Simulation summary

monoclinic HfO2, complex of a Nb-on-Hf substitution and a La-on-Hf substitution (Nb_Hf–La_Hf), charge +1, spin 1/2, about C1 symmetry, nucleus: O with 1 O at 2.09 Å and 4 Hf at 2.20 to 2.50 Å, with the most spin; HSE06; isotropic ¹⁷O hyperfine coupling a: -74.6 MHz; axial ¹⁷O hyperfine coupling b (A∥ = a + 2b): -77.3 MHz; quadrupole coupling eQVzz/h of ¹⁷O: -7.34 MHz; field-gradient asymmetry η: 0.05; net spin on the atom (in its Voronoi cell): 0.474 electrons; net s spin on the atom (in its PAW sphere): 0.012 electrons
hydroxylated m-ZrO2(-111) (2.3 terminal OH, 2.3 bridging OH and 2.3 H2O per nm²), reaction O-H* + InMe3 → O-InMe2* + CH4 (first ligand exchange), in-plane supercell area 1.33 nm²; rev-vdW-DF2//r2SCAN+rVV10 (remark: r2SCAN+rVV10 missed its lab check on barriers; other bonds change too); activation barrier (from the adsorbed state): 0.57 eV; overall barrier (largest rise from any state to a later one, desorption included): 0.57 eV
reactant complex of the gas-phase protolysis WH2Cp2 + CH3CH2OH → WH(CH3CH2O)Cp2 + H2, total electron spin 0; PBE0-D3(BJ)//ωB97X-D3(BJ) (remark: not checked against measurements); enthalpy at 298 K relative to the separated reactants: -31.7 kJ/mol
a-InZnO (In:Zn = 1:1), Zn atom (bonded to 4 O; 3.75 Å from the defect) at interstitial H (charge -1; as H on metal; nearest metals Zn at 1.6 Å, In at 1.9 Å, Zn at 2.2 Å, In at 3.2 Å and In at 3.2 Å); r2SCAN (remark: such values missed their lab check; a learned potential made the glass; usually not the lowest form at this charge); quadrupole coupling C_Q of ⁶⁷Zn: 35.9 MHz; field-gradient asymmetry η: 0.18
individual Al adatom on Cu(110) at +3% (tensile) in-plane biaxial strain; transition-state theory on PBEsol with r2SCAN+rVV10's prefactor (remark: not checked against measurements; the adatom is metastable, as it's lower once it enters or rearranges the surface); rate per path of hopping in the easiest direction (25 °C): 4.4e+09 s⁻¹; rate per path of hopping in the easiest direction (100 °C): 1.7e+10 s⁻¹; rate per path of hopping in the easiest direction (250 °C): 7.5e+10 s⁻¹
diamond cubic Si (Fd-3m), Al on Si's site next to Te on Si's site, net spin 0 μB at charge +1 and 1 μB at charge 0; HISS (remark: depends on the cell's size; such values missed their lab check); relaxation energy (charge +1, from the geometry of charge 0): 0.03 eV; Huang Rhys factor (charge +1, from the geometry of charge 0): 1.5; effective phonon energy (charge +1, along the +1/0 configuration coordinate): 20 meV; relaxation energy (charge 0, from the geometry of charge +1): 0.02 eV; Huang Rhys factor (charge 0, from the geometry of charge +1): 1.3; effective phonon energy (charge 0, along the +1/0 configuration coordinate): 18 meV
amorphous In-Ga-Zn oxide (In:Ga:Zn = 3:2:1), O atom (bonded to 1 In, 1 Ga and 1 Zn; 3.94 Å from the defect) at an O vacancy with one H 3.5 Å away (charge -1; as H on metal; the missing O was bonded to 1 Ga and 3 Zn; the metals nearest to the vacant site are Zn at 1.5 Å, Ga at 1.7 Å, Zn at 2.0 Å, In at 3.3 Å and Ga at 3.5 Å); r2SCAN (remark: such values missed their lab check; a learned potential made the glass; metals trap two of the electrons, and in HSE06 such forms are almost never as stable as charge +1; the sign means little, as η is near 1); quadrupole coupling C_Q of ¹⁷O: -2.97 MHz; field-gradient asymmetry η: 0.99
parallel bilayer of Bi2SeTe2 in AbCaB CaBcA stacking, registry given bottom first, anions in caps; rev-vdW-DF2 (remark: not checked against measurements); interlayer shear mode of rigid layers: 13.6 cm-1; interlayer breathing mode of rigid layers: 18.1 cm-1
GaAlSb2 (P-4m2), Cr on Al's site, an ordered alloy; r2SCAN+rVV10 with HSE06 band edges (remark: a charge may not be stable; a further charge may be stable; this method missed its lab check); lowest stable charge: -2 e
a 4-atom Bi cluster on Al(111), unreacted with the surface; RPBE (remark: the same calculation in r2SCAN+rVV10 missed its lab check); energy of the heaped or upright form less the flat-lying form: 0.54 eV
amorphous Ti42Si8N50 with one Ti atom replaced by Ag, site-averaged; PBEsol on r2SCAN geometries (remark: not checked against measurements; a learned potential made the glass; other atoms move most in some hops; only 2 sites gave a value; sites were chosen for an easy hop of the host's atom); activation energy of the vacancy hop relative to Ti's own (barrier difference less binding): -0.49 eV
Os (#194), F diffusing interstitially, parallel to [001] (fastest direction), F2 pressure of 1 bar, dilute-solution approximation, ignoring compound precipitation; r2SCAN+rVV10 + harmonic transition-state theory on rescaled r2SCAN geometries and vibrations (remark: not checked against measurements; reaching this path from the most stable site may cost more); log10 of the permeability in atoms/(m s) (100 °C): -64.0; log10 of the permeability in atoms/(m s) (400 °C): -27.3; log10 of the permeability in atoms/(m s) (800 °C): -10.3
zincblende Si0.5Ge0.5, Au-on-Si substitution (Au_Si), ordered compound, not a random alloy, M_tot(q = 0) = 1 μB, M_tot(q = -1) = 0 μB; DD-r2SCAN + one-dimensional multiphonon theory with HSE06 coupling (remark: the spin is unsure; from an extrapolated curve; other routes probably dominate; such values missed their lab check badly, and real capture can be far faster); direct multiphonon capture cross-section at 300 K (hole capture at charge -1): 1.8e-20 cm²
gas-phase conversion of Sc(CH3O)2Cl to Sc(CH3O)3 via protonolysis by CH3OH with release of HCl; collision-limit rate theory on ωB97M-V//ωB97X-D3(BJ) (remark: this method missed its lab check on rates; no saddle was found, and the real rate may be far lower); log10 of an upper bound on the rate constant in cm³ molecule⁻¹ s⁻¹ (100 °C, high-pressure limit): -16.3; log10 of an upper bound on the rate constant in cm³ molecule⁻¹ s⁻¹ (200 °C, high-pressure limit): -15.0; log10 of an upper bound on the rate constant in cm³ molecule⁻¹ s⁻¹ (300 °C, high-pressure limit): -14.1; log10 of an upper bound on the rate constant in cm³ molecule⁻¹ s⁻¹ (400 °C, high-pressure limit): -13.5
Zr (P63/mmc), B trapped at a vacancy, B next to 6 Zr; r2SCAN; Bader charge of B: -2.18 e; Bader volume of B: 16.5 Å³
orthorhombic Hf0.5Zr0.5O2 between W(001) electrodes, interstitial H (1.5 Å into the orthorhombic Hf0.5Zr0.5O2 from the electrode's outer plane that the polarization points away from; nearest its centre are H at 0.0 Å, W at 1.8 Å and Zr at 2.1 Å) in a stack; PBEsol on r2SCAN geometries (remark: atoms' shifts narrowly missed their lab check; one small model of the interface); initial-state W 4f binding-energy shift caused by the defect (one atom 2.8 Å from the defect's centre): 0.07 eV; initial-state O 1s binding-energy shift caused by the defect (one atom 3.1 Å from the defect's centre): -0.02 eV; initial-state O 1s binding-energy shift caused by the defect (one atom 3.3 Å from the defect's centre): 0.02 eV; initial-state W 4f binding-energy shift caused by the defect (one atom 3.4 Å from the defect's centre): -0.03 eV; initial-state W 4f binding-energy shift caused by the defect (one atom 3.5 Å from the defect's centre, the lower in value of 2 sorts there): -0.03 eV; initial-state W 4f binding-energy shift caused by the defect (one atom 3.5 Å from the defect's centre, the higher in value of 2 sorts there): 0.04 eV
α-cristobalite SiO2(101) with 4.9 single silanols per nm², band of the O-H stretch of OH bonded to Hf (the 2nd highest in wavenumber of 3 such; one mode per cell) at the reacting site before the step Hf-O-H* + SiH(NMe2)3 → Hf-O-SiH(NMe2)2* + HNMe2 (earlier: HfCl4 binds at O-H and loses Cl as HCl, then H2O replaces the grafted group's Cl with OH, releasing HCl (three times)), 1.6 nm² cell; PBEsol (remark: such values missed their lab check in r2SCAN+rVV10); harmonic wavenumber: 3752 cm-1
(001)-oriented polar orthorhombic ZrO2 (space group Pca2_1) between short-circuited (110)-oriented tungsten electrodes, 8 cation planes thick, bcc W strained to fit the film, abrupt single-domain model, polarization counted from cubic fluorite, with 1/2 F added for each outermost cation at its top interface, polarized toward the top interface; PBEsol on r2SCAN+rVV10 geometries (remark: not checked against measurements; includes any change in the interface's reconstruction); energy change from the stoichiometric interface (relative to F2 at 0 K, uncorrected): -3.79 eV per F added
amorphous In-Ga-Zn oxide (In:Ga:Zn = 1:4:1), O atom (bonded to 1 In and 2 Ga; 2.96 Å from the defect) at interstitial H (charge +1; as a hydroxyl; nearest metals Ga at 2.2 Å, Zn at 2.4 Å, Ga at 2.7 Å, In at 2.8 Å and In at 2.9 Å); HSE06 on r2SCAN geometries (remark: such values missed their lab check; a learned potential made the glass); quadrupole coupling C_Q of ¹⁷O: 5.18 MHz
an O vacancy in amorphous InGaZnO4 (cooled at 3 K/ps), mean over samples; HISS + transition-state theory with r2SCAN prefactors (remark: a learned potential made the glass; not checked against measurements); log10 of the defect's diffusivity in cm²/s (at 100 °C, Fermi level at the conduction band minimum, with trapping at charge 0): -26.2
MoC (P-6m2), Be on C's site, rich limits set by the pure elements or spontaneous vacancies, ignoring other compounds; PBEsol on r2SCAN geometries (remark: not checked against measurements); solution energy (Mo-rich, Be from bulk Be): 2.68 eV; solution energy (C-rich, Be from bulk Be): 3.13 eV
elementary step SiBr3CH3* → SiBr2CH3* + Br* on the Si-terminated (210) surface of HfSi (cell with b < c < a); harmonic transition-state theory on r2SCAN+rVV10//rev-vdW-DF2 (remark: the same calculation in rev-vdW-DF2 missed its lab check on barriers; the saddle is mainly another motion than the bond's breaking); log10 of the forward rate constant in s⁻¹ (200 °C): 10.1; log10 of the forward rate constant in s⁻¹ (300 °C): 10.5; log10 of the forward rate constant in s⁻¹ (400 °C): 10.8; log10 of the backward rate constant in s⁻¹ (300 °C, per site at unit coverages): -7.9; log10 of the reaction probability per collision from the gas (300 °C): 0.0
amorphous multicomponent oxide with In, Ga and Zn cations in a mole ratio of 2:1:3, O atom (bonded to 1 In, 1 Ga and 2 Zn at 1.89 to 2.20 Å), quenched sample no. 5, free of defects; r2SCAN with semicore states (remark: such values missed their lab check; a learned potential made the glass); quadrupole coupling C_Q of ¹⁷O: 3.38 MHz
AlN, complex of a Zr-on-Al substitution and a C-on-N substitution (Zr_Al–C_N), charge -1, spin 1/2, about Cs symmetry, nucleus: C with 3 Al at 1.89 to 1.91 Å and 1 Zr at 2.14 Å, part of the defect, 2.14 Å from the atom with the most spin; PBEsol on HSE06 geometries; net spin on the atom (in its Voronoi cell): 0.025 electrons
OsAl (#221), free-standing (111) slab, 1.82 nm thick,, atomic layers: 21, termination: Al on both faces; RPBE on rescaled r2SCAN geometries; density of states at the Fermi level: 0.824 states/(eV atom)
Si dangling bond with two Si and one O back bonds near the Si(001)/HfSiO4 interface, 0.6 Å into the Si from interface 2, the lower (001) face of Si against HfSiO4, total charge -1, reaction: Si-H + H in a bond of the channel → bare Si + H2; HISS (remark: one path at one site in one model; the bonds that change differ from those named; the same calculation in HSE06 missed its lab check); energy of the initial state relative to the neutral dangling bond alone, H2 in the gas and an electron at the conduction edge of Si: -0.72 eV; energy of the transition state relative to the neutral dangling bond alone, H2 in the gas and an electron at the conduction edge of Si: 0.78 eV; energy of the final state relative to the neutral dangling bond alone, H2 in the gas and an electron at the conduction edge of Si: 0.18 eV
the reaction MoO2Cl2* → MoOCl2* + O* on Mo(321) precovered with 5.4 Si per nm², 1.11 nm² cell; RPBE//rev-vdW-DF2; energy of the transition state relative to the gas-phase reactant: -1.57 eV; energy of the transition state less that on the clean surface, both relative to the gas: 2.28 eV
MoI4(a) → MoI3(a) + I(a) on Si-terminated Mo3Si(110) predosed to a coverage of 14.8 H atoms/nm², slab cell with a surface area of 1.35 nm²; RPBE//rev-vdW-DF2 (remark: the layer rearranges into a higher form than its reference, and a lower one may exist); energy of the transition state relative to the gas-phase reactant: -0.54 eV; energy of the transition state less that on the clean surface, both relative to the gas: 1.17 eV
N substituting for Si near the interface between Si3N4 and Si(001), 4.3 Å from interface 1 on the Si side; HISS (remark: one site in one model; the same calculation in HSE06 missed its lab check); transition level above valence band of Si (+1/-1): 1.26 eV
interstitial Cl near the interface of amorphous HfO2 on amorphous InGaZn4O7, 3.2 Å into the amorphous InGaZn4O7 from interface 2, bonded to 3 Hf + 1 In + 1 Zn at charge +3, bonded to 2 Zn at charge -1, Fermi level at the VBM of amorphous InGaZn4O7, against Cl2 molecules; HSE06 (remark: one site in one model; not converged with the cell's size; not checked against measurements); formation energy (charge +1): 0.27 eV
bixbyite In2O3 exposing an adsorbate-free (111) plane, N atom (bonded to 2 C and Hf; one of 2 alike) of intact adsorbed Hf(NEtMe)4, θ = 0.56 nm⁻²; HSE06 ΔSCF on r2SCAN+rVV10 geometries (remark: its lab check passed, but had no case like this); core-level N 1s binding energy (from the vacuum level of the adsorbate-free surface, calibrated to one measured line): 402.71 eV
amorphous In-Ga-Zn oxide (In:Ga:Zn = 2:3:1), In atom (with a share of the trapped electrons; neighbours O at 2.12, 2.23, 2.36 and 2.37 Å; nearest metal Zn at 2.66 Å; 3.88 Å from the defect) at an O vacancy with one H 6.0 Å away (charge -1; as H on metal; the missing O was bonded to 1 In and 2 Ga; the metals nearest to the vacant site are In at 2.0 Å, Zn at 2.3 Å, Ga at 2.5 Å, Ga at 3.0 Å and In at 3.1 Å); HSE06 ΔSCF on r2SCAN geometries (remark: not checked against measurements; a learned potential made the glass; it may ionize in a larger cell; metals trap two of the electrons, and in HSE06 such forms are almost never as stable as charge +1; without the cell's charged background, about 0.2 eV higher per unit of positive charge); core-level In 3d binding-energy shift (relative to its element's mean in the defect-free film): -0.39 eV